Computed values

At the HSE06 hybrid DFT level, the (010) surface plane of As1 In2 P1 (Cm) (4.2 Å slab) shows a calculated minimum direct energy gap of 2.384 eV. At the BEEF-vdW level, Hf1 Mg1 Zn1 (P4/nmm) shows a formation energy from the elements of -0.10 eV atom⁻¹. At the r2SCAN meta-GGA level, Sc substituting for Ta (6-fold site) in Ta3C2 (R-3m) (1 in 21) shows an electronic density of states near the Fermi level (within about 0.4 eV) of 0.286 states/eV per atom. According to AM05, Al4 Pt2 Rh1 Ru1 (P4mm) has an electronic density of states near the Fermi level (within about 0.2 eV) of 0.276 states/eV per atom.